First-principles data

r2SCAN+U run on monoclinic CaNiCoO(PO4)2 in Pm finished: effective electron mass in the b direction = 1.4 m0
r2SCAN+rVV10 run on monoclinic Rb2NaBP2 in C2/m finished: m_e* at 5° from a = 0.55 m0, effective electron mass in the b direction = 1.1 m0, electron effective mass at 5° from c* = 2.5 m0